Formula & Case & Theory & Remark & Result \\
\hline
gas-phase reaction HfH → Hf + H & - & r2SCAN-D4//PBE0-D3(BJ) & not checked against measurements; spin-orbit coupling is treated only roughly & bond dissociation enthalpy (BDE) at 298 K 250.5 kJ/mol \\
gas-phase reaction SnCl3(OH) → SnCl2(OH) + Cl & - & PBE0-D3(BJ) & - & bond dissociation enthalpy (BDE) at 298 K 345.8 kJ/mol; ΔS of reaction at T = 298 K and p = 1 bar 134 J/(mol K) \\
the gas-phase reaction TeMe(SMe) → TeMe + SMe & - & PBE0-D3(BJ) & not checked against measurements; spin-orbit coupling is treated only roughly & bond dissociation enthalpy (BDE) at 298 K 210.4 kJ/mol; ΔS of reaction at T = 298 K and p = 1 bar 143 J/(mol K) \\
gas-phase reaction GeH(NMe2)3 → GeH(NMe2)2 + NMe2 & - & r2SCAN-D4//PBE0-D3(BJ) & not checked against measurements & bond dissociation enthalpy (BDE) at 298 K 265.7 kJ/mol \\
the gas-phase reaction B(GeH3)Cl2 → BCl2 + GeH3 & - & ωB97M-V//PBE0-D3(BJ) & not checked against measurements & bond dissociation enthalpy (BDE) at 298 K 338.8 kJ/mol; reaction Gibbs free energy at 298 K and 1 bar 294 kJ/mol; reaction Gibbs free energy at 500 K and 1 bar 263 kJ/mol; reaction Gibbs free energy at 700 K and 1 bar 233 kJ/mol \\
gas-phase reaction IrCp(CO)(NCMe) → IrCp(CO) + MeCN & NCMe: acetonitrile & PBE0-D3(BJ) & not checked against measurements; a ground state's spin is unsure & bond dissociation enthalpy (BDE) at 298 K 163.0 kJ/mol; ΔS of reaction at T = 298 K and p = 1 bar 154 J/(mol K) \\
the gas-phase reaction Fe(CO)4(N2) → Fe(CO)3(N2) + CO & - & CCSD(T)//PBE0-D3(BJ) & a ground state's spin is unsure; the program warned about an electronic state; a large T1 diagnostic & bond dissociation enthalpy (BDE) at 298 K 144.8 kJ/mol \\
gas-phase reaction VCl3(SH) → VCl3 + SH & - & ωB97M(2)//PBE0-D3(BJ) & not checked against measurements & bond dissociation enthalpy (BDE) at 298 K 248.9 kJ/mol \\
gas-phase reaction Zr(iPr)Cl3 → ZrCl3 + iPr & - & ωB97M(2)//PBE0-D3(BJ) & not checked against measurements & bond dissociation enthalpy (BDE) at 298 K 263.1 kJ/mol \\
gas-phase reaction Ti(NHMe)4 → Ti(NHMe)3 + NHMe & - & ωB97M-V//PBE0-D3(BJ) & not checked against measurements; unsure, as CCSD(T) disagrees & bond dissociation enthalpy (BDE) at 298 K 326.1 kJ/mol; reaction Gibbs free energy at 298 K and 1 bar 275 kJ/mol; reaction Gibbs free energy at 500 K and 1 bar 240 kJ/mol; reaction Gibbs free energy at 700 K and 1 bar 205 kJ/mol \\
gas-phase reaction YCp3(CO) → YCp3 + CO & - & ωB97M(2)//PBE0-D3(BJ) & not checked against measurements & bond dissociation enthalpy (BDE) at 298 K 43.0 kJ/mol \\
gas-phase reaction ZnCl(NH2) → ZnCl + NH2 & - & ωB97M(2)//PBE0-D3(BJ) & not checked against measurements & bond dissociation enthalpy (BDE) at 298 K 349.9 kJ/mol \\